We ran r2SCAN+rVV10 on TiO2:Sr,H (rutile, 1 Sr_Ti + 2 H_i in 16 f.u.) (lowest arrangement found, stress-free, space group P1) (remark: not checked against measurements; the rutile cell can't hold a distortion that may lower it) and found that its share of O in the valence band edge is 0.98, its share of Ti in the conduction band edge is 0.95 and its share of O in the conduction band edge is 0.05. When a Pca2_1 Hf0.5Zr0.5O2 (100) slab in vacuum (8 cation layers) (polar axis c, Hf and Zr in alternate planes, bare) is calculated with r2SCAN+rVV10 (remark: not checked against measurements), the effective coordination number in cation layer 1 (counted from the polarization's positive face) is 4.9, the effective coordination number in cation layer 2 (counted from the polarization's positive face) is 6.2, the effective coordination number in cation layer 3 (counted from the polarization's positive face) is 6.6, the effective coordination number in cation layer 4 (counted from the polarization's positive face) is 6.7, the effective coordination number in cation layer 5 (counted from the polarization's positive face) is 6.7 and the effective coordination number in cation layer 6 (counted from the polarization's positive face) is 6.6. We ran r2SCAN+rVV10 with HSE06 band edges on interstitial Cl in zinc-blende GaSb (F-43m) (remark: an unsure finite-size correction; a lower state may be missing; not converged with the cell's size; spin-orbit coupling matters here, and is left out) and found that its transition level above valence band (+1/-1) is 0.47 eV and its transition level below conduction band (+1/-1) is 0.41 eV. We ran optB88-vdW//r2SCAN+rVV10 on the reaction O-H* + Ru(PhEt)(Et-chd) → O-Ru(PhEt)(Et-chd·H)* (Ru(PhEt)(Et-chd) = (1-ethyl-1,4-cyclohexadiene)(ethylbenzene)ruthenium) at a full inhibitor layer of (dimethylamino)trimethylsilane (bound by SiMe3(NMe2) + H* → SiC3H9* + C2H7N; 0.7 per nm²) on methyl-terminated amorphous SiO2 with residual OH (2.8 Si-CH3 and 1.4 OH per nm²), a model of SiOCH (1.45 nm² cell) (remark: not checked against measurements; a spectator ligand has slipped on or left its metal; crowded by its periodic images; one patch of a glass that a learned potential made; the slab may have a lower form) and found that its activation barrier (from the adsorbed state) is 2.00 eV. We ran harmonic transition-state theory on optB88-vdW//rev-vdW-DF2 on the reaction RuO(Cp)* → Ru(Cp)* + O* on Ru(10-15) (remark: the same calculation in rev-vdW-DF2 missed its lab check on barriers) and found that its log10 of the forward rate constant in s⁻¹ (200 °C) is 11.6, its log10 of the forward rate constant in s⁻¹ (300 °C) is 11.8, its log10 of the forward rate constant in s⁻¹ (400 °C) is 11.9 and its log10 of the backward rate constant in s⁻¹ (300 °C, per site at unit coverages) is 5.3. We ran r2SCAN + SOC on CaAu2 (Imma) (r2SCAN structure, axes a < b < c) and found that its product ρλ of resistivity and mean free path (constant mean free path, along a) is 12.9 ×10⁻¹⁶ Ω m², its product ρλ of resistivity and mean free path (constant mean free path, along b) is 22.5 ×10⁻¹⁶ Ω m², its product ρλ of resistivity and mean free path (constant mean free path, along c) is 15.5 ×10⁻¹⁶ Ω m² and its product ρλ of resistivity and mean free path (constant mean free path, from the conductivity's mean over directions) is 16.1 ×10⁻¹⁶ Ω m². When the etch step *Zr + *OH + HCl(g) → *Zr-Cl + H2O(g) (HCl turning OH into H2O) on hydroxylated monoclinic ZrO2(001), with 7.5 bridging OH per nm² (1.07 nm² cell) is calculated with rev-vdW-DF2//r2SCAN+rVV10 (remark: not checked against measurements; a better way to the gas may need less), the desorption energy of the gaseous product is 1.01 eV. When a vacuum-separated HfO2 (111) slab containing 5 cation planes and constructed from the cubic structure (space group Fm-3m) (with 4 H2O taken up on each face per 44 Å² cell) is calculated with PBEsol on r2SCAN+rVV10 geometries (remark: the same calculation in r2SCAN+rVV10 missed its lab check; the film left that phase as it relaxed, and what it became depends on the search; the bare film was held to its symmetry), the energy change from the bare film (per H2O taken up, negative if favorable) is -1.151 eV. We ran r2SCAN+rVV10 with HSE06 band edges on interstitial O in trigonal Te (P3121) (remark: a further charge may be stable; a lower state may be missing; this method missed its lab check) and found that its only stable charge is 0.00 e. When gaseous AuS (name: gold monosulfide) is calculated with ωB97X-D3(BJ), the zero-point energy is 0.024 eV and the harmonic wavenumber is 390 cm-1. We ran r2SCAN+rVV10 on H2O on p(2×2)-O/Ir(111), 0.25 ML O in fcc hollows (coverage 0.98 per nm², intact) and found that its net Bader charge on the adsorbate is 0.12 e and its work function change on adsorption is -0.61 eV. We ran r²SCAN on an In atom (bonded to 6 O at 2.10 to 2.63 Å) in amorphous In-Zn oxide (In:Zn = 1:3) (defect-free, quenched sample 3) (remark: such values missed their lab check, which had only other elements; a learned potential made the glass) and found that its quadrupole coupling C_Q of ¹¹⁵In is 235 MHz and its field-gradient asymmetry η is 0.70.